Task: estimate the PBE0-D3(BJ) result for the gas-phase reaction Ga(NEtMe)3 + HF → GaF(NEtMe)2 + HNEtMe.
Answer: magnitude of the transition state's imaginary frequency 103 cm-1, F-H distance in the transition state (breaking bond) 1.036 Å, Ga-N distance in the transition state (breaking bond) 1.904 Å, N-H distance in the transition state (forming bond) 1.436 Å and Ga-F distance in the transition state (forming bond) 2.578 Å

Task: estimate the PBE0-D3(BJ) result for the gas-phase reaction AlMe2(nBu) → AlHMe2 + C4H8 (C4H8: 1-butene).
Answer: magnitude of the transition state's imaginary frequency 582 cm-1, C-H distance in the transition state (breaking bond) 1.781 Å, Al-C distance in the transition state (breaking bond) 2.136 Å and Al-H distance in the transition state (forming bond) 1.665 Å

Q: What does PBE0-D3(BJ) give for the gas-phase reaction Rh(Me-amd)(cod) + NH3 → Rh(NH2)(cod) + HMe-amd (Me-amd: N,N'-dimethylacetamidinato, cod: 1,5-cyclooctadiene)?
A: The magnitude of the transition state's imaginary frequency is 1022 cm-1, the N-H distance in the transition state (breaking bond) is 1.295 Å, the Rh-N distance in the transition state (breaking bond) is 3.190 Å, the N-H distance in the transition state (forming bond) is 1.258 Å and the Rh-N distance in the transition state (forming bond) is 2.072 Å.

Task: estimate the PBE0-D3(BJ) result for the gas-phase reaction SiH3I → SiH2 + HI.
Answer: magnitude of the transition state's imaginary frequency 592 cm-1, Si-H distance in the transition state (breaking bond) 2.435 Å, Si-I distance in the transition state (breaking bond) 2.965 Å and I-H distance in the transition state (forming bond) 1.634 Å

Q: What does PBE0-D3(BJ) give for the gas-phase reaction BMe2(NEtMe) → BMe2(NHMe) + C2H4?
A: The magnitude of the transition state's imaginary frequency is 998 cm-1, the C-H distance in the transition state (breaking bond) is 1.786 Å, the N-C distance in the transition state (breaking bond) is 1.653 Å and the N-H distance in the transition state (forming bond) is 1.113 Å.

Task: estimate the ωB97M-V result for the gas-phase reaction BiH2I → BiH + HI (remark: spin-contaminated).
Answer: magnitude of the transition state's imaginary frequency 460 cm-1, Bi-H distance in the transition state (breaking bond) 2.163 Å, Bi-I distance in the transition state (breaking bond) 3.369 Å and I-H distance in the transition state (forming bond) 1.740 Å

Task: estimate the PBE0-D3(BJ) result for the gas-phase reaction As(OEt)3 + HF → AsF(OEt)2 + EtOH.
Answer: magnitude of the transition state's imaginary frequency 180 cm-1, F-H distance in the transition state (breaking bond) 1.418 Å, As-O distance in the transition state (breaking bond) 2.052 Å, O-H distance in the transition state (forming bond) 1.031 Å and As-F distance in the transition state (forming bond) 2.091 Å

Q: What does PBE0-D3(BJ) give for the gas-phase reaction Mo(iPrCp)2H2 + NH3 → Mo(iPrCp)H2(NH2) + iPrCpH?
A: The magnitude of the transition state's imaginary frequency is 1190 cm-1, the N-H distance in the transition state (breaking bond) is 1.390 Å, the Mo-C distance in the transition state (breaking bond) is 3.039 Å, the C-H distance in the transition state (forming bond) is 1.297 Å and the Mo-N distance in the transition state (forming bond) is 2.137 Å.

Task: estimate the PBE0-D3(BJ) result for the gas-phase reaction AlMe2(NHEt) → AlHMe2 + HN=CHMe.
Answer: magnitude of the transition state's imaginary frequency 423 cm-1, C-H distance in the transition state (breaking bond) 1.881 Å, Al-N distance in the transition state (breaking bond) 1.992 Å and Al-H distance in the transition state (forming bond) 1.691 Å

Task: estimate the PBE0-D3(BJ) result for the gas-phase reaction Co(MeCp)(CO)2 + H2 → CoH(CO)2 + MeCpH.
Answer: magnitude of the transition state's imaginary frequency 970 cm-1, H-H distance in the transition state (breaking bond) 1.140 Å, Co-C distance in the transition state (breaking bond) 2.140 Å, C-H distance in the transition state (forming bond) 1.708 Å and Co-H distance in the transition state (forming bond) 1.491 Å

Q: What does PBE0-D3(BJ) give for the gas-phase reaction SnMe(NMe2)3 + HF → SnMeF(NMe2)2 + HNMe2?
A: The magnitude of the transition state's imaginary frequency is 232 cm-1, the F-H distance in the transition state (breaking bond) is 1.174 Å, the Sn-N distance in the transition state (breaking bond) is 2.142 Å, the N-H distance in the transition state (forming bond) is 1.230 Å and the Sn-F distance in the transition state (forming bond) is 2.760 Å.

Task: estimate the PBE0-D3(BJ) result for the gas-phase reaction RhCp(CO)2 + NH3 → Rh(NH2)(CO)2 + CpH.
Answer: magnitude of the transition state's imaginary frequency 342 cm-1, N-H distance in the transition state (breaking bond) 1.635 Å, Rh-C distance in the transition state (breaking bond) 3.222 Å, C-H distance in the transition state (forming bond) 1.188 Å and Rh-N distance in the transition state (forming bond) 2.052 Å

Q: What does PBE0-D3(BJ) give for the gas-phase reaction ZrCl4 + H2S → ZrCl3(SH) + HCl?
A: The magnitude of the transition state's imaginary frequency is 169 cm-1, the S-H distance in the transition state (breaking bond) is 1.831 Å, the Zr-Cl distance in the transition state (breaking bond) is 2.783 Å, the Cl-H distance in the transition state (forming bond) is 1.422 Å and the Zr-S distance in the transition state (forming bond) is 2.563 Å.

Task: estimate the PBE0-D3(BJ) result for the gas-phase reaction Ir(dmap)3 + H2O → Ir(OH)(dmap)2 + Hdmap (dmap: 1-dimethylamino-2-propoxo).
Answer: magnitude of the transition state's imaginary frequency 783 cm-1, O-H distance in the transition state (breaking bond) 1.175 Å, Ir-O distance in the transition state (breaking bond) 2.117 Å, O-H distance in the transition state (forming bond) 1.260 Å and Ir-O distance in the transition state (forming bond) 2.076 Å

Q: What does PBE0-D3(BJ) give for the gas-phase reaction SnH3(vinyl) → SnH4 + C2H2?
A: The magnitude of the transition state's imaginary frequency is 615 cm-1, the C-H distance in the transition state (breaking bond) is 1.287 Å, the Sn-C distance in the transition state (breaking bond) is 3.113 Å and the Sn-H distance in the transition state (forming bond) is 1.899 Å.

Task: estimate the PBE0-D3(BJ) result for the gas-phase reaction Zr(MeCp)2Me(OMe) + H2O → Zr(MeCp)2Me(OH) + MeOH.
Answer: magnitude of the transition state's imaginary frequency 586 cm-1, O-H distance in the transition state (breaking bond) 1.224 Å, Zr-O distance in the transition state (breaking bond) 2.223 Å, O-H distance in the transition state (forming bond) 1.157 Å and Zr-O distance in the transition state (forming bond) 2.305 Å

Task: estimate the PBE0-D3(BJ) result for the gas-phase reaction Y(dmap)3 + H2O → Y(OH)(dmap)2 + Hdmap (dmap: 1-dimethylamino-2-propoxo).
Answer: magnitude of the transition state's imaginary frequency 393 cm-1, O-H distance in the transition state (breaking bond) 1.304 Å, Y-O distance in the transition state (breaking bond) 2.385 Å, O-H distance in the transition state (forming bond) 1.124 Å and Y-O distance in the transition state (forming bond) 2.337 Å

Task: estimate the PBE0-D3(BJ) result for the gas-phase reaction Si(CH3)3(N(C(CH3)(NCH3))(CH3)) → CH3NC(CH3)NCH2 + SiH(CH3)3.
Answer: magnitude of the transition state's imaginary frequency 283 cm-1, C-H distance in the transition state (breaking bond) 1.261 Å, Si-N distance in the transition state (breaking bond) 2.539 Å and Si-H distance in the transition state (forming bond) 1.672 Å

Task: estimate the ωB97M-V result for the gas-phase reaction In(OEt) → InH + MeCHO.
Answer: magnitude of the transition state's imaginary frequency 132 cm-1, C-H distance in the transition state (breaking bond) 2.158 Å, In-O distance in the transition state (breaking bond) 2.447 Å and In-H distance in the transition state (forming bond) 1.899 Å

Task: estimate the PBE0-D3(BJ) result for the gas-phase reaction Zn(OEt)2 + H2O → Zn(OH)(OEt) + EtOH.
Answer: magnitude of the transition state's imaginary frequency 899 cm-1, O-H distance in the transition state (breaking bond) 1.203 Å, Zn-O distance in the transition state (breaking bond) 1.956 Å, O-H distance in the transition state (forming bond) 1.223 Å and Zn-O distance in the transition state (forming bond) 1.977 Å

Task: estimate the PBE0-D3(BJ) result for the gas-phase reaction BCl3 + NH3 → BCl2(NH2) + HCl.
Answer: magnitude of the transition state's imaginary frequency 864 cm-1, N-H distance in the transition state (breaking bond) 1.221 Å, B-Cl distance in the transition state (breaking bond) 2.615 Å, Cl-H distance in the transition state (forming bond) 1.614 Å and B-N distance in the transition state (forming bond) 1.503 Å

Q: What does PBE0-D3(BJ) give for the gas-phase reaction TaCl4(O2CH) → TaHCl4 + CO2?
A: The magnitude of the transition state's imaginary frequency is 379 cm-1, the C-H distance in the transition state (breaking bond) is 1.617 Å, the Ta-O distance in the transition state (breaking bond) is 2.285 Å and the Ta-H distance in the transition state (forming bond) is 1.818 Å.

Q: What does PBE0-D3(BJ) give for the gas-phase reaction SiH3(hmds) → SiH2 + SiMe3(NHSiMe3) (hmds: bis(trimethylsilyl)amido)?
A: The magnitude of the transition state's imaginary frequency is 1568 cm-1, the Si-H distance in the transition state (breaking bond) is 1.593 Å, the Si-N distance in the transition state (breaking bond) is 1.938 Å and the N-H distance in the transition state (forming bond) is 1.378 Å.

Task: estimate the PBE0-D3(BJ) result for the gas-phase reaction WO2I2 + NH3 → WO2I(NH2) + HI.
Answer: magnitude of the transition state's imaginary frequency 205 cm-1, N-H distance in the transition state (breaking bond) 1.219 Å, W-I distance in the transition state (breaking bond) 4.136 Å, I-H distance in the transition state (forming bond) 1.953 Å and W-N distance in the transition state (forming bond) 2.049 Å

Q: What does PBE0-D3(BJ) give for the gas-phase reaction SiF3(NHiPr) → SiF3(NH2) + propene?
A: The magnitude of the transition state's imaginary frequency is 1726 cm-1, the C-H distance in the transition state (breaking bond) is 1.285 Å, the N-C distance in the transition state (breaking bond) is 2.214 Å and the N-H distance in the transition state (forming bond) is 1.485 Å.

Q: What does PBE0-D3(BJ) give for the gas-phase reaction Sn(NEt2)4 + NH3 → Sn(NH2)(NEt2)3 + HNEt2?
A: The magnitude of the transition state's imaginary frequency is 1194 cm-1, the N-H distance in the transition state (breaking bond) is 1.300 Å, the Sn-N distance in the transition state (breaking bond) is 2.236 Å, the N-H distance in the transition state (forming bond) is 1.274 Å and the Sn-N distance in the transition state (forming bond) is 2.276 Å.

Q: What does PBE0-D3(BJ) give for the gas-phase reaction Rh(hfac)(cod) + H2 → RhH(cod) + Hhfac (cod: 1,5-cyclooctadiene, hfac: hexafluoroacetylacetonato)?
A: The magnitude of the transition state's imaginary frequency is 928 cm-1, the H-H distance in the transition state (breaking bond) is 1.059 Å, the Rh-O distance in the transition state (breaking bond) is 3.061 Å, the O-H distance in the transition state (forming bond) is 1.212 Å and the Rh-H distance in the transition state (forming bond) is 1.659 Å.

Task: estimate the PBE0-D3(BJ) result for the gas-phase reaction BMe2(NHtBu) → BMe2(NH2) + Me2C=CH2.
Answer: magnitude of the transition state's imaginary frequency 2038 cm-1, C-H distance in the transition state (breaking bond) 1.313 Å, N-C distance in the transition state (breaking bond) 2.183 Å and N-H distance in the transition state (forming bond) 1.457 Å

Task: estimate the PBE0-D3(BJ) result for the gas-phase reaction Zn(OtBu)2 + NH3 → Zn(NH2)(OtBu) + tBuOH.
Answer: magnitude of the transition state's imaginary frequency 1091 cm-1, N-H distance in the transition state (breaking bond) 1.311 Å, Zn-O distance in the transition state (breaking bond) 2.034 Å, O-H distance in the transition state (forming bond) 1.198 Å and Zn-N distance in the transition state (forming bond) 1.953 Å

Q: What does PBE0-D3(BJ) give for the gas-phase reaction Al(N(CH3)2)3 → AlH(N(CH3)2)2 + CH3NCH2?
A: The magnitude of the transition state's imaginary frequency is 493 cm-1, the C-H distance in the transition state (breaking bond) is 1.822 Å, the Al-N distance in the transition state (breaking bond) is 1.998 Å and the Al-H distance in the transition state (forming bond) is 1.71 Å.

Task: estimate the PBE0-D3(BJ) result for the gas-phase reaction SeH(NHMe) → Se + MeNH2.
Answer: magnitude of the transition state's imaginary frequency 1532 cm-1, Se-H distance in the transition state (breaking bond) 1.572 Å, Se-N distance in the transition state (breaking bond) 1.990 Å and N-H distance in the transition state (forming bond) 1.411 Å

Task: estimate the PBE0-D3(BJ) result for the gas-phase reaction AlH2(CH3CH(CH3)O) → AlH2(CH3) + CH3CHO.
Answer: magnitude of the transition state's imaginary frequency 282 cm-1, C-C distance in the transition state (breaking bond) 2.316 Å, Al-O distance in the transition state (breaking bond) 1.873 Å and Al-C distance in the transition state (forming bond) 2.082 Å